Calculated properties

| Crystal | Symmetry | System | Functional | Remark | Result |
|---|---|---|---|---|---|
| monoclinic LuCu2ScS4 | Pc, monoclinic | - | DFT-r2SCAN | - | cell volume per atom 19 Å³/atom |
| orthorhombic K3TiS4 | Pmm2, orthorhombic | start: r²SCAN | GW (G₀W₀@r²SCAN) | - | calculated band gap Eg 2.3 eV |
| orthorhombic Sr2ZnAs2 | Cmc21, orthorhombic | - | DFT-HSE06 | - | cell volume per atom 27 Å³/atom |
| rhombohedral KNdTe2 | R-3m, rhombohedral | - | DFT-PBE | 4f levels left out | calculated band gap Eg 1.3 eV |
| monoclinic YMoI4Br2 | C2, monoclinic | - | r²SCAN+rVV10 | - | cell volume per atom 48 Å³/atom |
| tetragonal Li3MnSb2 | I-42d, tetragonal | - | DFT-r2SCAN | - | cell volume per atom 22 Å³/atom |
| tetragonal Ba2CuO2Cl2 | I4/mmm, tetragonal | - | r²SCAN+rVV10 | - | calculated lowest direct bandgap 1.15 eV |
| Ta3Te2 | I4/mmm | - | r²SCAN+rVV10 | - | E_f -0.3 eV per atom |